DFT results

compound & system & functional & remark & C_Q(¹¹⁵In) [MHz] & electric field gradient asymmetry parameter \\
\hline
amorphous InGaZnO$_4$ cooled from the melt at 270 K/ps & In atom (neighbours O at 2.06, 2.12, 2.15, 2.29, 2.31 and 2.45 Å; nearest metal Zn at 2.93 Å; 3.43 Å from the defect) at interstitial H (charge +1; as a hydroxyl; nearest metals Zn at 2.5 Å, Ga at 2.6 Å, In at 2.6 Å, Zn at 2.9 Å and In at 3.1 Å) & LAK on r2SCAN geometries & such values missed their lab check, which had only other elements; a learned potential made the glass & 304 & 0.86 \\